Calculated properties

* Mg at the Σ9 (221)[1-10] symmetric tilt grain boundary in bcc Mo, one solute atom per 0.89 nm²: r²SCAN (remark: not checked against measurements) free-surface segregation energy from a substitutional site in bulk Mo (negative if bound) (solute left where the cleavage finds it) -1.44 eV